Task: estimate the PBEsol + Boltzmann transport result for CrB-type YSi (remark: the same calculation in r2SCAN missed its lab check).
Answer: a-axis phonon-limited resistivity at 295 K 65.8 micro-ohm cm, phonon-limited electrical resistivity along b at 295 K 34.9 micro-ohm cm, ρc(295 K), phonon-limited 11.2 micro-ohm cm and direction-averaged phonon-limited resistivity at 295 K 22.6 micro-ohm cm

Q: What does RPBE//rev-vdW-DF2 give for the reaction Ta((CH3)3CN)(N(CH3)2)3* → Ta((CH3)3CN)(N(CH3)2)2* + N(CH3)2* on Si-terminated TaSi2(10-12) (remark: this method puts whole depositions too far uphill)?
A: The ΔE of reaction with adsorbates at infinite separation is -1.04 eV.

Q: What does DFT (r2SCAN) give for P at the hcp Ru Σ7 (213̄0)[0001] symmetric tilt GB (substitutional at a Ru site 1.1 Å from the GB plane, one solute per 0.61 nm²) (remark: this method missed its lab check)?
A: The impurity segregation energy with respect to the substitutional position in bulk Ru (negative = attractive) is -1.40 eV.

Task: estimate the r2SCAN-D4//ωB97X-D3(BJ) result for the gas-phase dissociative ionization e⁻ + NHMe → CH3⁺ + NH + 2 e⁻ (parent molecule: methylaminyl radical) (remark: not checked against measurements).
Answer: thermochemical threshold Eth(0 K) 13.37 eV